DFT results

PBE predicts that α′-CoFe (-3% strain applied along the [110] axis) has a magnetic moment per atom of 2.24 μB per atom. When unstrained CoFe (CsCl type (B2), Pm-3m) is measured, the saturation moment per atom is 2.35 μB (atomically ordered).
LDA predicts that TaCrN2 (space group P3m1) has a magnetic moment per atom of 0.32 μB per atom.
LDA predicts that Co3Cu (space group Cmmm) has a magnetic moment per atom of 1.15 μB per atom.
r²SCAN+D3(BJ) gives NdAuAl (space group P6_3/mmc) a magnetic moment per atom of 1.17 μB per atom.
PBEsol predicts that Pb2ZnReO6 (space group Fm-3m) has a magnetic moment per atom of 0.00 μB per atom.
PBE+U predicts that Ca2CrSbO5 (space group Ima2) has a magnetic moment per atom of 0.00 μB per atom.
PBE gives Cr2PtSe2Te4 (space group P3m1) a magnetic moment per atom of 0.57 μB per atom.
r²SCAN predicts that Fe3GaB (space group Pm-3m) (on the lattice of Fe3GaN) has a magnetic moment per atom of 1.11 μB per atom.
PBEsol predicts that Ti3VO8 (space group Cmmm) (ε_biax = +2.4% in the (100) plane, all other strains zero) has a magnetic moment per atom of 0.08 μB per atom.
r²SCAN gives NiSb2O4 (space group P42/mbc) (remark: not the ground state) a magnetic moment per atom of 0.29 μB per atom.
PBE gives PbRuO3 (space group Pm-3m) (remark: doubtful) a magnetic moment per atom of 0.33 μB per atom.
LDA gives HCrO2 (space group Pnma) a magnetic moment per atom of 0.00 μB per atom.
r²SCAN predicts that PdNiAuAg (space group Cm) has a magnetic moment per atom of 0.22 μB per atom.
optB88-vdW predicts that Sn3V2S2Se8 (space group P3m1) has a magnetic moment per atom of 0.15 μB per atom.
PBE gives Ti6Co3Al7 (space group Pmm2) (shear strain of +3.6% between the [100] and [010] directions) a magnetic moment per atom of 0.05 μB per atom.
optB88-vdW predicts that MnCoNi6 (space group P4/mmm) (+1.6% biaxial strain in the (001) plane, other dimensions held) has a magnetic moment per atom of 1.11 μB per atom.